When gaseous GeHI (name: iodogermylene) is calculated with r2SCAN-D4//ωB97X-D3(BJ) (remark: not checked against measurements), the AIE is 8.78 eV and the electron affinity (adiabatic) is 1.66 eV.
We ran ωB97M-V//ωB97X-D3(BJ) on gaseous SiF3SiF2 (remark: not checked against measurements) and found that its AIE is 8.12 eV.
When gaseous C8H10N (SMILES [CH2]N(C)c1ccccc1) is calculated with ωB97M-V//ωB97X-D3(BJ) (remark: not checked against measurements), the AIE is 5.59 eV.
We ran B2GP-PLYP-D3(BJ)//ωB97X-D3(BJ) on gaseous Ga(C5Me5) (name: (pentamethylcyclopentadienyl)gallium) (remark: not checked against measurements; a structure keeps a stray imaginary mode) and found that its AIE is 7.17 eV.
We ran ωB97M-V//ωB97X-D3(BJ) on gaseous CH3SiH(O)CH3 (remark: not checked against measurements) and found that its adiabatic ionization energy (rearranged cation) is 5.09 eV.
When gaseous NbO (name: niobium monoxide) is calculated with CCSD(T)//ωB97X-D3(BJ), the AIE is 7.18 eV.
We ran B2GP-PLYP-D3(BJ)//ωB97X-D3(BJ) on gaseous Te(NH2)(NEtMe) (name: amido(ethylmethylamido)tellurium) (remark: not checked against measurements; the ion is at best metastable) and found that its AIE is 7.08 eV.
We ran ωB97M-V//ωB97X-D3(BJ) on gaseous CH3SO3 (remark: not checked against measurements) and found that its adiabatic ionization energy (rearranged cation) is 8.56 eV.
We ran B2GP-PLYP-D3(BJ)//ωB97X-D3(BJ) on gaseous PtI (name: platinum monoiodide) (remark: not checked against measurements; includes a large, rough spin-orbit shift; the ion may have a lower form) and found that its AIE is 8.80 eV.
We ran CCSD(T)//ωB97X-D3(BJ) on gaseous BH(NHMe)2 (name: bis(methylamino)borane) (remark: not checked against measurements) and found that its AIE is 8.31 eV.
We ran r2SCAN-D4//ωB97X-D3(BJ) on gaseous CBr2I2 (name: dibromodiiodomethane) (remark: not checked against measurements) and found that its adiabatic ionization energy (rearranged cation) is 8.89 eV, its EA_v is 1.56 eV, its electron affinity (adiabatic) is 2.26 eV and its vertical detachment energy of the anion is 2.80 eV.
When gaseous HiPr-fmd (name: N,N'-diisopropylformamidine) is calculated with r2SCAN-D4//ωB97X-D3(BJ), the AIE is 7.61 eV.
When gaseous Se (name: selenium atom) is calculated with ωB97M-V//ωB97X-D3(BJ) (remark: not checked against measurements), the AIE is 9.71 eV.
We ran ωB97M-V//ωB97X-D3(BJ) on gaseous SiH3CHCH2SiH3 (remark: not checked against measurements) and found that its AIE is 6.91 eV.
We ran ωB97M-V//ωB97X-D3(BJ) on gaseous AsH2(NEt2) (name: (diethylamino)arsine) (remark: not checked against measurements; the ion is at best metastable) and found that its AIE is 7.54 eV and its electron affinity (adiabatic) is -0.63 eV.
When gaseous CFClBrI (name: bromochlorofluoroiodomethane) is calculated with r2SCAN-D4//ωB97X-D3(BJ), the AIE is 9.49 eV.
We ran ωB97M-V//ωB97X-D3(BJ) on gaseous TaF4(CO) (name: carbonyltetrafluorotantalum) (remark: not checked against measurements) and found that its AIE is 7.27 eV.
We ran B2GP-PLYP-D3(BJ)//ωB97X-D3(BJ) on gaseous BBrI2 (name: bromodiiodoborane) (remark: not checked against measurements) and found that its adiabatic ionization energy (rearranged cation) is 9.22 eV, its EA_v is 0.68 eV, its electron affinity (adiabatic) is 1.13 eV and its vertical detachment energy of the anion is 1.92 eV.
We ran ωB97M-V//ωB97X-D3(BJ) on gaseous IrMeCl2 (name: dichloro(methyl)iridium) (remark: not checked against measurements; a ground state's spin is unsure) and found that its AIE is 9.38 eV.
We ran CCSD(T)//ωB97X-D3(BJ) on gaseous Te(SH) (name: (sulfanyl)tellurium) (remark: not checked against measurements; a ground state's spin is unsure) and found that its AIE is 8.51 eV.
We ran B2GP-PLYP-D3(BJ)//ωB97X-D3(BJ) on gaseous Rh(Me-amd)2 (name: bis(N,N'-dimethylacetamidinato)rhodium) (remark: not checked against measurements; a ground state's spin is unsure) and found that its AIE is 6.07 eV.
We ran PBE0-D3(BJ)//ωB97X-D3(BJ) on gaseous GeBr3I (name: tribromoiodogermane) (remark: not checked against measurements) and found that its AIE is 9.57 eV and its electron affinity (adiabatic) is 2.49 eV.
When gaseous C2H5F (name: fluoroethane) is calculated with ωB97M-V//ωB97X-D3(BJ), the AIE is 11.33 eV.
When gaseous [Al(NMe2)3]2 (name: tris(dimethylamido)aluminium dimer) is calculated with ωB97M-V//ωB97X-D3(BJ) (remark: not checked against measurements), the adiabatic ionization energy (rearranged cation) is 6.70 eV.
When gaseous BHI2 (name: diiodoborane) is calculated with B2GP-PLYP-D3(BJ)//ωB97X-D3(BJ) (remark: not checked against measurements), the adiabatic ionization energy (rearranged cation) is 9.35 eV, the EA_v is 0.58 eV, the electron affinity (adiabatic) is 0.93 eV and the vertical detachment energy of the anion is 1.64 eV.
We ran PBE0-D3(BJ)//ωB97X-D3(BJ) on gaseous ZnEt2 (name: diethylzinc (DEZ)) (remark: not checked against measurements) and found that its AIE is 7.91 eV.
When gaseous ZrClI (name: chloroiodozirconium) is calculated with ωB97M-V//ωB97X-D3(BJ) (remark: not checked against measurements), the AIE is 7.12 eV.
We ran B2GP-PLYP-D3(BJ)//ωB97X-D3(BJ) on gaseous GaH(NH2)2 (name: diamidohydridogallium) (remark: not checked against measurements) and found that its AIE is 8.89 eV.
We ran r2SCAN-D4//ωB97X-D3(BJ) on gaseous HC3N (name: cyanoacetylene) and found that its AIE is 11.17 eV.
When gaseous (CH2SiCl2)2 (name: 1,1,3,3-tetrachloro-1,3-disilacyclobutane) is calculated with r2SCAN-D4//ωB97X-D3(BJ), the AIE is 9.40 eV.
When gaseous PhCOOH (name: benzoic acid) is calculated with r2SCAN-D4//ωB97X-D3(BJ), the AIE is 9.19 eV.
When gaseous CH3CH2CH2CHCHCH2 is calculated with ωB97M-V//ωB97X-D3(BJ) (remark: not checked against measurements), the AIE is 7.19 eV.